Computed values

InBiS2 (C2/m), (010) surface, 5.6 Å film | DFT-HSE06 | CBM depth below vacuum 4.4 eV
TaNbNi (Fmmm) | vdW-DF2 | N(E) within ~0.4 eV of EF 1.027 states/eV per atom
Sr3Nb2O7 (I4/mmm), vanadium incorporated on the Nb sublattice, 1 in 4 | DFT-PBEsol | N(E) within ~0.4 eV of EF 0.238 states/eV per atom | spin polarization near the Fermi level 6.06 % | cell spin magnetic moment 1.83 Bohr magnetons | maximum site-projected spin moment 1.272 Bohr magnetons
Sc2Pd2Pb (P4/mbm), neutral Pb vacancy, 30-atom cell | vdW-DF-C09 | N(E) within ~0.4 eV of EF 0.614 states/eV per atom
MgTaN2(101) surface (I4_1/amd), 3.8 Å film | DFT-r2SCAN | average nearest-neighbor distance 2.019 angstrom | film thickness measured between the outermost atomic centers 3.195 angstrom | minimum interatomic distance 1.954 angstrom
Ca2Rh2As (P-1), Bi substituting for As, 1 in 6 | WC (remark: doubtful: it includes the strain energy of another functional's geometry) | substitutional energy 1.2 eV
Ti2SiAs3 (P-4m2), Ta substituting for Ti, 1 in 8 | rSCAN (remark: doubtful: it includes the strain energy of another functional's geometry) | substitutional energy 0.6 eV
MnIrCoAl (F-43m), (110) surface, 6.2 Å film | DFT-HSE06 | N(E) within ~0.2 eV of EF 0.260 states/eV per atom | spin polarization near the Fermi level 6.74 % | maximum site-projected spin moment 4.138 Bohr magnetons